Calculated properties

the Ir-Co compound Ir3Co [I4/mmm, #139] (-2% uniaxial strain along [001]) was studied in DFT-PBEsol (remark: doubtful), where its magnetocrystalline anisotropy energy (MAE, easy axis positive) equals -0.426 meV per atom and its MAE density (easy axis if positive) equals -5.214 MJ/m³.

Within DFT (LDA), the Co-Pt compound Co3Pt5 [P4/mmm, #123] (remark: doubtful) is found to have a magnetocrystalline anisotropy energy (MAE, easy axis positive) of 0.032 meV per atom and a MAE density (easy axis if positive) of 0.388 MJ/m³.

Fe2PtB2 (iron platinum boride) [P4/mbm, #127] (on the lattice of Fe2NiB2) was studied in DFT-PBEsol (remark: doubtful), where its magnetocrystalline anisotropy energy (MAE, easy axis positive) equals -0.248 meV per atom and its MAE density (easy axis if positive) equals -4.815 MJ/m³.

the Fe-Pt compound FePt5 [P4/mmm, #123] was studied in DFT-PBEsol (remark: doubtful), where its magnetocrystalline anisotropy energy (MAE, easy axis positive) equals 0.192 meV per atom and its MAE density (easy axis if positive) equals 2.123 MJ/m³.

the Fe-Ir-In compound FeIr4In3 [P4/mmm, #123] (-2.4% biaxial strain in the (001) plane) was studied in DFT (LDA) (remark: doubtful), where its magnetocrystalline anisotropy energy (MAE, easy axis positive) equals 0.688 meV per atom and its MAE density (easy axis if positive) equals 7.284 MJ/m³.

the Fe-Pt-Ni compound Fe3PtNi2 [P3m1, #156] was studied in DFT-PBEsol (remark: doubtful), where its magnetocrystalline anisotropy energy (MAE, easy axis positive) equals 0.168 meV per atom and its MAE density (easy axis if positive) equals 2.256 MJ/m³.

the Mn-Pt compound MnPt3 [P4/mmm, #123] was studied in DFT-PBEsol (remark: not the ground state; doubtful), where its magnetocrystalline anisotropy energy (MAE, easy axis positive) equals 0.801 meV per atom and its MAE density (easy axis if positive) equals 8.856 MJ/m³.

HfZrCoSi2 [I-4m2] was studied in DFT-PBEsol (remark: doubtful), where its magnetocrystalline anisotropy energy (MAE, easy axis positive) equals 0.061 meV per atom.

Within DFT (LDA), Fe2Al3 [P-3m1] (on the lattice of Fe2Ga3) (remark: doubtful) is found to have a magnetocrystalline anisotropy energy (MAE, easy axis positive) of 0.120 meV per atom, a MAE density (easy axis if positive) of 1.421 MJ/m³ and an atomic orbital magnetic moment (most magnetic element) of 0.061 Bohr magnetons.

Within DFT (LDA), VTiS2Se2 [P-3m1, #164] (on the lattice of HfVS2Se2) (remark: doubtful) is found to have a magnetocrystalline anisotropy energy (MAE, easy axis positive) of -0.009 meV per atom.

IrCo8 [I4/mmm] was studied in DFT-PBEsol (remark: doubtful), where its magnetocrystalline anisotropy energy (MAE, easy axis positive) equals 0.104 meV per atom.

Within DFT-PBEsol, Co2PtPd [P4/mmm] (+0.5% uniaxial strain along [001]) (remark: doubtful) is found to have a magnetocrystalline anisotropy energy (MAE, easy axis positive) of 0.355 meV per atom and a MAE density (easy axis if positive) of 4.430 MJ/m³.

the Ti-Mn-Co-Pt compound TiMnCoPt [Pmmm, #47] was studied in DFT-PBEsol (remark: doubtful), where its magnetocrystalline anisotropy energy (MAE, easy axis positive) equals 0.068 meV per atom and its MAE density (easy axis if positive) equals 0.838 MJ/m³.

RbMnSb (rubidium manganese antimonide) [P4/nmm, #129] was studied in DFT-PBEsol (remark: not the ground state; doubtful), where its magnetocrystalline anisotropy energy (MAE, easy axis positive) equals 0.061 meV per atom.

Within DFT-PBEsol, CoRhPt4 [Cmmm] (remark: doubtful) is found to have a magnetocrystalline anisotropy energy (MAE, easy axis positive) of -0.102 meV per atom and a MAE density (easy axis if positive) of -1.152 MJ/m³.

the Mn-Fe-Pb compound Mn2FePb3 [Cmmm, #65] was studied in DFT (LDA) (remark: doubtful: the result may have an error that comes from the set-up or the analysis), where its magnetocrystalline anisotropy energy (MAE, easy axis positive) equals 0.610 meV per atom and its MAE density (easy axis if positive) equals 5.300 MJ/m³.